Simulation summary

With SevenNet-l3i5 (machine-learned potential), we obtain for Cu5AgNi2 (I4/mmm) an elastic constant C44 of 80.55 GPa, a Poisson's ratio (Hill average) of 0.348, a longitudinal speed of sound in a polycrystal of 4.967 km/s, a transverse speed of sound in a polycrystal of 2.397 km/s and an elastic Debye temperature of 348.0 K.

Calculations on SnPbGe4Si10 (Amm2) (-0.75% biaxial strain in the (010) plane) with r²SCANh yield a calculated smallest direct gap of 0.987 eV.

Calculations on GeSe2 (Fdd2, no. 43) (ε_biax = -1.2% in the (100) plane) with HSE06 yield a calculated smallest direct gap of 2.628 eV. Experimentally, unstrained GeSe2 (P21/c) has a band gap of 2.5 eV (crystalline).

With PET-OMat-S (machine-learned potential), we obtain for Y4AsSb2Se (Cmmm) an energy relative to the P2/m order of 14.79 meV/atom.

Calculations on Ta2WCo5 (Pmmm) with r²SCAN yield a formation energy of 0.03 eV per atom.

Calculations on Fe5GaSn2 (P4/mmm) with PBEsol+DMFT yield a calculated band gap of 0.00 eV.

Calculations on Ta3MoC4 (Pm-3m, no. 221) with TM yield a formation energy of -0.51 eV per atom.

With PBEsol, we obtain for Cr4ZnGa (P4/nmm) (remark: not the ground state; doubtful) an elastic constant C33 of 260.8 GPa, an elastic constant C44 of 79.82 GPa, a largest spin moment on one atom of 1.190 μB, a Poisson's ratio (Hill average) of 0.283, a longitudinal speed of sound in a polycrystal of 6.223 km/s and a transverse speed of sound in a polycrystal of 3.422 km/s.

Calculations on ZrCrSb (Pnma, no. 62) (+1.6% [010] uniaxial strain) with PBEsol+SOC yield a net magnetic moment of 0.00 μB per atom.

With PBEsol, we obtain for PbMg2SeTe2 (Cm, no. 8) a mean electron effective mass of 0.56 electron masses.

With HSE06, we obtain for SnSeTe (C2/m, no. 12) (ε_biax = -1% in the (100) plane) a calculated band gap of 0.00 eV.

With HSE06+D3, we obtain for ZrSnPtS6 (P3m1, no. 156) (ε_biax = -0.5% in the (0001) plane) a volume of 21.5 Å³ per atom.

Calculations on Zr2TiVS8 (P-3m1) (at 4 GPa) with HSE06+D3(BJ) yield a calculated band gap of 0.00 eV.

With PBEsol, we obtain for Sr2AgCuS2F2 (P-4m2, no. 115) a median energy of the optical transitions of 5.603 eV.

Calculations on Na2AlH5 (P4/mmm, no. 123) (ε_biax = +1.2% in the (110) plane) with PBEsol yield a calculated smallest direct gap of 1.932 eV.

Calculations on As2InSe4Cl (C2/m, no. 12) with PET-OMat-S (machine-learned potential) (remark: without LO-TO splitting) yield a highest zone-center phonon frequency of 225 cm⁻¹.

Calculations on RbFeO6I (P312, no. 149) with MACE-MPA-0 (machine-learned potential) yield a bulk modulus of 37 GPa.

Calculations on AgInS2 (P3m1, no. 156) with PET-OMAD-S (machine-learned potential) (remark: without LO-TO splitting) yield a highest zone-center phonon frequency of 331 cm⁻¹.

With B1WC, we obtain for SnZnTe2 (P3m1, no. 156) (remark: doubtful) a calculated band gap of 0.58 eV.

With PBEsol, we obtain for ZnNbVO6 (Cm, no. 8) a volume of 11.5 Å³ per atom.

With PBEsol, we obtain for La4AlSiNO8 (P21/c) (remark: without LO-TO splitting) a highest zone-center phonon frequency of 1045 cm⁻¹.

With PET-OMat-S (machine-learned potential), we obtain for TiCo4Ge3 (I4/mmm) (+1.2% biaxial strain in the (001) plane) an energy relative to the unstrained cell of 1.499 meV/atom and a mean in-plane stress, positive in tension of 1.765 GPa.

With LDA, we obtain for Ag2CdSnSe4 (Aem2, no. 39) (remark: doubtful: it includes the strain energy of another functional's geometry) a formation energy of -0.18 eV per atom. When Ag2CdSnSe4 (orthorhombic, Cmc21) is measured, the formation enthalpy is -300.8 kJ/mol, or -0.3897 eV/atom (298 K, EMF).

Calculations on Te2O2SeS (Pm, no. 6) (ε_biax = +2% in the (001) plane) with r²SCAN+D3(BJ) yield an onset of strong absorption (10 per μm) of 2.382 eV, a reflectance at 589 nm of 34.55 %, a refractive index at 589 nm of 3.836, an extinction coefficient at 589 nm of 0.239, a refractive index at 193 nm of 1.074 and an extinction coefficient at 193 nm of 1.716.